{"compound": "RbPbPS4", "space_group": "P212121", "system": "at 300 K", "method": "r²SCAN+rVV10", "cubic forces at classical thermal displacements percent of harmonic": 18, "four phonon percent of heat carrying phonons scattering": 16, "tunnelling percent of conductivity": 37}
{"compound": "AgP2O6", "space_group": "Cmcm", "system": "at 300 K", "method": "DFT (r2SCAN)", "cubic forces at classical thermal displacements percent of harmonic": 14, "four phonon percent of heat carrying phonons scattering": 26, "tunnelling percent of conductivity": 9}
{"compound": "MgMoTeO6", "space_group": "P21212, No. 18", "system": "for T = 300 K", "method": "r²SCAN+rVV10", "cubic forces at classical thermal displacements percent of harmonic": 14, "four phonon percent of heat carrying phonons scattering": 12, "tunnelling percent of conductivity": 13}
{"compound": "Ca3Al2Si3O12 garnet", "system": "for T = 600 K", "method": "DFT (r2SCAN)", "cubic forces at classical thermal displacements percent of harmonic": 18, "four phonon percent of heat carrying phonons scattering": 5, "tunnelling percent of conductivity": 29}
{"compound": "Cu6CrO8", "space_group": "Pm-3, No. 200", "system": "for T = 600 K", "method": "r²SCAN+U", "cubic forces at classical thermal displacements percent of harmonic": 24, "four phonon percent of heat carrying phonons scattering": 12, "tunnelling percent of conductivity": 12}
{"compound": "Y3Sc2Ga3O12 garnet", "system": "for T = 300 K", "method": "DFT (r2SCAN)", "cubic forces at classical thermal displacements percent of harmonic": 15, "four phonon percent of heat carrying phonons scattering": 4, "tunnelling percent of conductivity": 16}
{"compound": "TlCu2O2", "space_group": "Imma", "system": "at 300 K", "method": "DFT (r2SCAN)", "cubic forces at classical thermal displacements percent of harmonic": 22, "four phonon percent of heat carrying phonons scattering": 17, "tunnelling percent of conductivity": 5}